| formula | system | functional | remark | result |
|---|---|---|---|---|
| clean Ta(110) | Cl atom (in Cl4W; bonded to W, and to 3 Ta of the surface; one of 4 alike) of the adsorbed product of the step WCl5 → WCl4* + Cl*, coverage 0.81 per nm² | r2SCAN ΔSCF on r2SCAN+rVV10 geometries | not checked against measurements; the product may have lower forms | core-level Cl 2p3/2 binding-energy shift (relative to Cl bonded to H in gaseous HCl, after adding the adsorbate-free surface's work function) -2.28 eV; initial-state part of the Cl 2p3/2 shift (relative to Cl bonded to H in gaseous HCl, after adding the adsorbate-free surface's work function) 2.11 eV; final-state (screening) part of the Cl 2p3/2 shift (relative to Cl bonded to H in gaseous HCl, after adding the adsorbate-free surface's work function) -4.39 eV |
| clean Rh(111) | Cl atom (bonded to 3 Rh of the surface) of reacted SiHCl3 (split into Cl2Si (on Rh), H (on Rh) and Cl (on Rh)), coverage 1.01 per nm² | RPBE ΔSCF on r2SCAN+rVV10 geometries | not checked against measurements; other products may be lower | core-level Cl 2p3/2 binding-energy shift (relative to Cl bonded to Si in gaseous SiHCl3, after adding the adsorbate-free surface's work function) -2.86 eV |
| pristine NiAl (110) facet | Cl atom (bonded to W, and to Al of the surface; Cl-W 2.43 Å, Cl-surface Al 2.34 Å; one of 2 alike) of intact adsorbed WOCl4, coverage 1.08 per nm² | r2SCAN ΔSCF on r2SCAN+rVV10 geometries | not checked against measurements; partly dissociated, with a bond stretched by over 18% | core-level Cl 2p3/2 binding-energy shift (relative to Cl bonded to W in gaseous WOCl4, after adding the adsorbate-free surface's work function) -2.26 eV; initial-state part of the Cl 2p3/2 shift (relative to Cl bonded to W in gaseous WOCl4, after adding the adsorbate-free surface's work function) -0.02 eV; final-state (screening) part of the Cl 2p3/2 shift (relative to Cl bonded to W in gaseous WOCl4, after adding the adsorbate-free surface's work function) -2.24 eV |
| amorphous HfO2 bearing 6.7 fluorine atoms per square nanometer | Cl atom (bonded to 2 F, and to O of the surface) of intact adsorbed ClF3, coverage 0.84 per nm² | PBEsol ΔSCF on r2SCAN+rVV10 geometries | not checked against measurements; one small patch, and a learned potential made the glass; the surface is metastable, as it has a lower form; partly dissociated, with a bond stretched by over 18%; at best metastable, as a reacted form is lower; less sure, as electrons probably drifted into a level that the hole pulls down | core-level Cl 2p3/2 binding-energy shift (relative to Cl bonded to 3 F in gaseous ClF3) -3.16 eV |
| clean amorphous Al2O3 | Cl atom (in ClH2Si; bonded to Si) of reacted SiH2Cl2 (split into ClH2Si (on O) and Cl (on Al)), coverage 0.90 per nm² | HSE06 ΔSCF on r2SCAN+rVV10 geometries | not checked against measurements; one small patch, and a learned potential made the glass; other products may be lower | core-level Cl 2p3/2 binding-energy shift (relative to Cl bonded to Si in gaseous SiH2Cl2) -0.49 eV |
| bare Cu(100) | Cl atom (in ClH2Si; bonded to Si) of the adsorbed product of the step SiH2Cl2 → SiH2Cl* + Cl*, coverage 0.99 per nm² | r2SCAN ΔSCF on r2SCAN+rVV10 geometries | not checked against measurements; the product may have lower forms | core-level Cl 2p3/2 binding-energy shift (relative to Cl bonded to Si in gaseous SiH2Cl2, after adding the adsorbate-free surface's work function) -2.85 eV; initial-state part of the Cl 2p3/2 shift (relative to Cl bonded to Si in gaseous SiH2Cl2, after adding the adsorbate-free surface's work function) -0.27 eV; final-state (screening) part of the Cl 2p3/2 shift (relative to Cl bonded to Si in gaseous SiH2Cl2, after adding the adsorbate-free surface's work function) -2.58 eV |
| hydroxylated ZnO(10-10) surface of wurtzite with 3.0 terminal OH, 3.0 bridging OH and 3.0 H2O molecules per nm² | Cl atom (in BCl2; bonded to B; accepting an H bond from O; one of 2 alike) of the adsorbed product of the step O-H* + BCl3 → O-BCl2* + HCl, coverage 0.75 per nm² | PBEsol ΔSCF on r2SCAN+rVV10 geometries | not checked against measurements; the product may have lower forms | core-level Cl 2p3/2 binding-energy shift (relative to Cl bonded to B in gaseous BCl3) -3.21 eV |
| clean Co(0001) | Cl atom (in Cl4W; bonded to W, and to Co of the surface; one of 2 alike) of reacted WCl6 (split into Cl4W (on Co) and 2 × Cl (on Co)), coverage 1.19 per nm² | PBEsol ΔSCF on r2SCAN+rVV10 geometries | not checked against measurements; other products may be lower | core-level Cl 2p3/2 binding-energy shift (relative to Cl bonded to W in gaseous WCl6, after adding the adsorbate-free surface's work function) -1.94 eV |